Computed values

formula  system  functional  remark  ¹⁷O quadrupolar coupling constant C_Q [MHz]  electric field gradient asymmetry parameter
low-density amorphous InGaZnO<sub>4</sub> (4.75 g/cm³)  O atom (bonded to 1 In and 3 Zn at 1.90 to 2.27 Å), pristine, quenched model 5  r2SCAN  such values missed their lab check; a learned potential made the glass  -1.28  0.63